DFT results

formula & functional & remark & reaction energy relative to isolated adsorbed species, without coadsorbate interactions [eV] \\
\hline
dissociation of adsorbed CHOH into adsorbed CH and OH on the Si-terminated C54 TiSi2(111) surface & r2SCAN+rVV10//rev-vdW-DF2 & not checked against measurements & -1.70 \\